Calculated properties

At the LAK on r²SCAN geometries level, an O atom (bonded to 1 In, 2 Ga and 1 Zn at 1.84 to 2.22 Å) in a-InGaZnO4 (cooling rate 3 K/ps) (melt-quench model no. 4, without defects) (remark: such values missed their lab check; a learned potential made the glass) shows a NQCC C_Q for ¹⁷O of 1.83 MHz.